| formula | symmetry | case | method | remark | result |
|---|---|---|---|---|---|
| reaction AlI* + H* → Al* + HI* on Al/Cu-terminated θ-CuAl2(101) | - | - | optB88-vdW//rev-vdW-DF2 | this method puts whole depositions too far uphill | ΔE_rxn (species adsorbed separately) 1.51 eV |
| Zn interstitial in a-Zn₂SiO₄ | - | lowest-energy site per supercell, averaged over supercells | r2SCAN+rVV10 on r2SCAN geometries | not checked against measurements; a learned potential made the glass; charge or spin leaves the guest in some cells; a charge between them is left out, as it didn't stay on the guest | (2+/0) level relative to the valence band maximum 2.17 eV |
| AlCl₃ on Al/Sc-terminated Al₃Sc(111) with preadsorbed acac (2.5 nm⁻²) | - | 2.03 nm² cell, acac: acetylacetonate | r2SCAN+rVV10//rev-vdW-DF2 | the same calculation in rev-vdW-DF2 missed its lab check on clean surfaces; the layer rearranges into a higher form than its reference, and a lower one may exist | ΔE_ads (negative for stable adsorption) -1.89 eV |
| acetic acid adsorbed on AlN(10-10), with one F on each top Al and one H on each top N | - | coverage 1.08 per nm², intact | r2SCAN+rVV10 | - | shortest O-H···F hydrogen bond length, from adsorbate H to acceptor F 1.75 Å; largest change in d(C–O) from the free to the adsorbed molecule -0.033 Å; largest change in d(O–H) from the free to the adsorbed molecule 0.011 Å; largest adsorption-induced change in C-C bond length -0.006 Å |
| 4H-CSi | - | Si-site K, 4H, Si(k) site, charge state +1, 2 unpaired electrons, free-carrier scattering neglected, directionally averaged | HSE06 (partly with r2SCAN force constants) + T-matrix and Boltzmann transport | the same calculation in r2SCAN missed its lab check on dopants that give free carriers; the defect's scattering is probably a little low; leaves out scattering by the defect's spin or reorientation; from a small supercell, whose images affect the defect strongly | phonon thermal conductivity at 300 K and a defect density of 1 × 10¹⁷ cm⁻³ 466 W/m·K; κL at 300 K with 1 × 10¹⁸ defects/cm³ 435 W/m·K; phonon contribution to the thermal conductivity at 300 K with 1 × 10¹⁹ defects per cm³ 332 W/m·K; lattice thermal conductivity at 300 K for a defect concentration of 1 × 10²⁰ cm⁻³ 169 W/m·K |
| β-N₄Si₃ | - | Si antisite on the N site complexed with Si-site Mg, on N bonded to 3 Si at 1.74 Å on average, magnetization 0 μB per cell at charge -1 and 1 μB per cell at charge -2, not the lowest-energy form at charge -1 | DFT-r2SCAN | this method missed its lab check | (-/2-) level relative to the valence band maximum 3.19 eV; (-/2-) level's depth below the conduction band minimum 1.80 eV |
| ferroelectric orthorhombic HfO₂ | - | Hf-site Ta, charge -2, spin 1/2, about C1 symmetry, nucleus: O with 2 Hf at 2.03 to 2.10 Å and 1 Ta at 2.08 Å, 2.08 Å from the atom with the most spin | DD-PBE0 on HSE06 geometries | this charge is never the stable one; the electron may be partly the host's own | ¹⁷O hyperfine coupling (Axx + Ayy + Azz)/3 -1.50 MHz; ¹⁷O dipolar hyperfine coupling T (A∥ = a_iso + 2T) -4.77 MHz; ¹⁷O NQCC 2.63 MHz; local spin population from Voronoi analysis 0.044 electrons |
| alpha-quartz O₂Si | No. 154 | Cu in an interstitial position complexed with Si-site Ge, charge 0, spin 1/2, about C1 symmetry, nucleus: O with 1 Si at 1.60 Å and 1 Ge at 1.81 Å, 3.2 Å from the atom with the most spin | PBEsol on HSE06 geometries | this charge is never the stable one | ¹⁷O hyperfine coupling (Axx + Ayy + Azz)/3 -65.9 MHz; ¹⁷O dipolar hyperfine coupling T (A∥ = a_iso + 2T) -19.2 MHz; ¹⁷O NQCC -4.50 MHz; local spin population from Voronoi analysis 0.119 electrons |
| the aqueous cleavage of the Si-H bond of Si-H on the dimer of a nine-atom cage cut from Si(100) and capped with H (a cluster model of silicon) by HF2⁻ with NH4⁺ | - | 3 further explicit waters, etchant at 1 mol/L, its parts already together, associative path | ωB97M-V/C-PCM//B3LYP-D4 | this method missed its lab check; the change with temperature is unreliable | common logarithm of the transition-state theory (TST) rate per bond per second with 1 molar pre-associated etchant at 80 °C -6.6 |
| amorphous ternary oxide containing indium and zinc in a mole ratio of 2 to 1 | - | Zn atom (neighbours O at 1.96, 2.00, 2.06 and 2.14 Å; H at 1.67 Å; nearest metal In at 3.00 Å; 1.67 Å from the defect) at interstitial H (charge -1; as H on metal; nearest metals Zn at 1.7 Å, In at 1.9 Å, In at 2.7 Å, In at 3.1 Å and In at 3.2 Å) | DFT-r2SCAN | not checked against measurements; a learned potential made the glass; usually not the lowest form at this charge; without the cell's charged background, about 0.2 eV higher per unit of positive charge; with the core hole its sign may differ | Zn 1s binding energy shift in the initial-state approximation, relative to the Zn mean in the pristine film -0.16 eV; initial-state ΔBE(Zn 1s) vs. the same atom without the defect 0.14 eV |
| Aurivillius-phase Bi₂O₉SrTa₂ | No. 36 | Sr-site Si | DFT-r2SCAN | - | Bader charge of the Si atom in charge state +2 3.28 e; Bader charge of the Si atom in charge state 0 1.77 e |
| HfZrO4 | P21 | Rh on Zr's site, an ordered alloy | G₀W₀@r2SCAN + r2SCAN relaxation energies | less sure for a partly filled d or f shell; the host's gap may be too narrow; not converged with the cell's size; not checked against measurements | (0/-) level relative to the valence band maximum 2.09 eV; (-/2-) level relative to the valence band maximum 3.66 eV; (2-/3-) level relative to the valence band maximum 4.18 eV |
| uncharged 180° domain wall in SnS-type GeS monolayer | - | at +4% strain along the armchair axis with the other axis held, started on a row with an upper metal, two walls per 10 cells | DFT-PBEsol | not checked against measurements; the wall may be at a saddle, and functionals differ widely | domain wall formation energy (< 0 when stripe domains are lower in energy) 93.11 meV/Å; domain-wall width estimated from the steepest between-row gradient 5.2 Å; maximum polar displacement between domain walls normalized to the single-domain value 0.99 |
| amorphous 3:1:1 indium-gallium-zinc oxide | - | O atom (bonded to 2 In and 1 Zn; 2.97 Å from the defect) at an O vacancy (charge 0; the missing O was bonded to 3 In and 1 Zn; nearest metals In at 2.0 Å, In at 2.1 Å, Zn at 2.5 Å, In at 2.7 Å and Zn at 2.9 Å) | DFT-r2SCAN | not checked against measurements; a learned potential made the glass; it may ionize in a larger cell; with the core hole its sign may differ | O 1s binding energy shift in the initial-state approximation, relative to the O mean in the pristine film 0.03 eV; initial-state ΔBE(O 1s) vs. the same atom without the defect -0.04 eV |
| Si(100)-(2×1) with coadsorbed NH₂ and H (one pair per dimer, all NH₂ along one edge of the dimer row) | - | band of the wag of CH2 bonded to C and N (mixed with the umbrella of CH3 bonded to C; 3 modes per cell) at the reacting site after the step N-H* + Hf(NEtMe)4 → N-Hf(NEtMe)3* + HNEtMe, slab model with a cell area of 1.2 nm² | rev-vdW-DF2 | the product may have lower forms | intensity-weighted band centre (harmonic) 1336 1/cm |
| amorphous 5:1:6 indium-gallium-zinc oxide | - | Zn atom (bonded to 4 O; 3.70 Å from the defect) at an O vacancy with one H 2.7 Å away (charge -1; as H on metal; the missing O was bonded to 1 In and 3 Zn; the metals nearest to the vacant site are Zn at 1.6 Å, Zn at 1.8 Å, In at 2.0 Å, Zn at 2.2 Å and Zn at 3.1 Å) | LAK on r2SCAN geometries | such values missed their lab check; a learned potential made the glass; it may ionize in a larger cell; metals trap two of the electrons, and in HSE06 such forms are almost never as stable as charge +1; the sign means little, as η is near 1 | C_Q(⁶⁷Zn) -18.7 MHz |
| wurtzite-type GaN with beryllium substituted on 8.33% and silicon on 8.33% of the cation sites | - | σ = 0, Ga₄₀Be₄Si₄N₄₈ SQS (one configuration), homogeneous P reversal, wurtzite → h-BN-like → inverted wurtzite | DFT (LDA) | not checked against measurements | energy barrier for polarization reversal 449.8 meV per formula unit; ΔE between final and initial polarization states, E_final − E_initial, with dopants kept on their original sites -1.8 meV per formula unit; c-axis spontaneous polarization, half the polarization change on switching 140.3 μC/cm2 |
| Mo-site Ru at the symmetric tilt grain boundary with (114) boundary plane and [11̄0] tilt axis in C11b MoSi₂ | - | area per solute atom of 0.81 nm² | DFT-r2SCAN | not checked against measurements | energy change on moving the solute from a substitutional site in bulk MoSi₂ to the most stable segregation site -1.07 eV |
| corundum (Al₂O₃) | - | Al-site Li, charge -1, spin 1/2, about C1 symmetry, nucleus: O with 4 Al at 1.87 to 2.01 Å, 2.49 Å from the atom with the most spin | PBEsol on HSE06 geometries | - | ¹⁷O hyperfine coupling (Axx + Ayy + Azz)/3 -10.9 MHz; ¹⁷O dipolar hyperfine coupling T (A∥ = a_iso + 2T) -22.5 MHz; ¹⁷O NQCC -0.99 MHz; local spin population from Voronoi analysis 0.137 electrons |
| the reaction CHCHNH2* → CHCHNH* + H* on Ni/Si-terminated NiSi(010) (axes b < a < c) | - | - | rev-vdW-DF2 | this method missed its lab check | activation barrier relative to the adsorbed reactant 0.60 eV |
| hexafluorobutadiene adsorbed on fluorinated bixbyite In2O3(111), with 3.4 bridging F per nm² | - | molecular adsorption, coverage 0.56 nm⁻² | r2SCAN+rVV10 | not checked against measurements; electrons probably enter the slab's conduction band, so it's sensitive to the cell and method; a lower structure may have been missed; a bond of the surface opens | binding energy to the surface (negative if bound) -1.89 eV |
| a-InGaZnO₄:O_i | - | at a site where it rests at charge 0 as a peroxide ion, with O bonded to Ga at 1.98 Å, Zn at 2.23 Å, In at 2.25 Å, and O bonded to Ga at 1.97 Å, Zn at 2.43 Å | DD-PBE0 | a learned potential made the glass; not checked against measurements, and a related check on crystals missed; a single hole may be bound too weakly; one site in one model | effective correlation energy U_eff -0.23 eV |
| cubic RuSi | No. 221 | Si-site Rh, element-rich limits at μi = μi(pure element) or where a vacancy formation energy reaches zero, other compounds neglected | RPBE on r2SCAN geometries | not checked against measurements | solution energy of Rh under Ru-rich conditions, relative to bulk Rh 1.49 eV; solution energy of Rh under Si-rich conditions, relative to bulk Rh 1.96 eV |
| SiFI2 adsorbed on Si-terminated HfSi(210) (axes b < c < a) | - | - | rev-vdW-DF2 | this method missed its lab check | E_f (vs. HF(g), SiH₄(g), HI(g), H₂(g)) -4.90 eV |